crystal & symmetry & system & theory & remark & result \\
\hline
Tl$_4$Bi$_3$Sb & I4/mmm & - & HSE06 & - & volume 31.1 Å³ per atom \\
TiMoCo6 & P-6m2 & - & PBEsol & - & density of states within about 0.2 eV of the Fermi level 0.934 states/eV per atom \\
HfCo$_2$P$_2$ & I4/mmm & - & PBEsol+SOC & - & density of states within about 0.2 eV of the Fermi level 0.493 states/eV per atom; largest spin moment on one atom 0.454 μB; largest orbital moment on one atom, in size 0.020 μB \\
Pb$_2$CdSnTe$_4$ & Imma & Imma site ordering, fraction of unlike pairs = 62% & PBEsol & - & energy of formation -0.32 eV per atom \\
AuRhO2 & P63/mmc & - & PBEsol & - & bulk modulus 187 GPa \\
ScPt5Sb & P4/mmm & +2.4% uniaxial strain along [100] & PET-OMat-S (machine-learned potential) & - & energy relative to the unstrained cell 4.440 meV/atom; uniaxial stress, positive in tension 3.371 GPa \\
Y3Ru2Au & P4/mmm & - & PET-OMat-S (machine-learned potential) & - & elastic constant C44 31.62 GPa; Poisson's ratio (Hill average) 0.332; longitudinal speed of sound in a polycrystal 4.088 km/s; transverse speed of sound in a polycrystal 2.049 km/s; elastic Debye temperature 248.5 K \\
LuCoGaO$_4$ & Cm & under 3 GPa & Hartree-Fock & - & calculated band gap 12.62 eV \\
Mg$_3$NbIr$_4$ & I4$_1$/amd & - & HSE06 & - & calculated band gap 0.00 eV \\
C$_2$H$_4$S$_2$ & Pna2$_1$ & under +2.25% shear between [010] and [100] & HSE06+D3 & doubtful: the cell may not be fully relaxed & mean electron mass 2.42 electron masses \\
Co$_2$Pd$_7$ & P-31m & - & PBEsol+SOC & - & density of states within about 0.2 eV of the Fermi level 1.197 states/eV per atom; largest spin moment on one atom 2.067 μB; largest orbital moment on one atom, in size 0.104 μB \\
CeNiCd & P-62m & - & r2SCAN & - & lattice constant a 7.383 Å; lattice constant c 3.879 Å; density 8.468 g/cm³; mean distance to the nearest neighbour 2.793 Å \\
Ba$_2$SnTe$_3$ & C2/c & under 3 GPa & LDA & - & calculated band gap 1.30 eV \\
Cs$_2$GeClBr$_3$ & Immm & -3% biaxial strain parallel to (001) & PET-OMAD-S (machine-learned potential) & - & volume 34.4 Å³ per atom \\
Ga$_2$Al$_5$P$_4$Bi$_3$ & R3m & - & r2SCAN & - & bulk modulus 63 GPa \\
W$_4$CuAgGa$_2$ & Pm & +1.5% biaxial strain parallel to (001) & PBEsol & - & volume 15.5 Å³ per atom \\